With r²SCAN+rVV10 on rev-vdW-DF2 geometries, we obtain for an ordered monolayer of the carboxylic acid C7H6O2 (R-COOH → RCOO* + ½ H2, R = phenyl) on clean θ-TaN(0001) (Ta-terminated) (3.84 × 10¹⁴ molecules/cm², 2 per cell) (remark: this kind of calculation missed its lab check; such changes were mostly too negative; a carboxylate has bent over, and binds through its carbon too; a ring has leant over, and binds through its carbons) a change in work function after coating (Δφ) of -1.89 eV. With optB88-vdW on rev-vdW-DF2 geometries, we obtain for an ordered monolayer of the alkyne C8H6 (R-C≡CH → RCC* + ½ H2, R = phenyl) on bare (110)-oriented tantalum surface (3.72 × 10¹⁴ molecules/cm², 2 per cell) (remark: this kind of calculation missed its lab check; such changes were mostly too negative; noisy by about 0.05 eV) a change in work function after coating (Δφ) of -0.79 eV.